{"compound": "Hf₂CN₄(101̄1)", "space_group": "P3̄m1, #164", "system": "film 5.7 angstroms in thickness", "method": "HSE06", "electron affinity [eV]": 2.33}
{"compound": "NdNi₂Ge₂", "space_group": "I4/mmm, #139", "method": "PBEsol", "magnetic moment [μB/atom]": 0.71}